We ran one-shot HSE06 on r2SCAN+rVV10 orbitals and geometries on a free-standing (001) film of 6 cation layers cut from polar orthorhombic (Pca21) ZrO2 (polar axis c, 1×2 cell, with 2 × (OH⁻ added on the positive face and H⁺ added on the negative face), doped with 1 Zn for Zr and 1 O vacancy per 53 Å² cell, dopants in the middle layers) (remark: not checked against measurements; the doped film is only metastable; includes a rearrangement of a face) and found that its solution energy (taking up wurtzite ZnO and giving off monoclinic ZrO2) is 0.591 eV per Zn.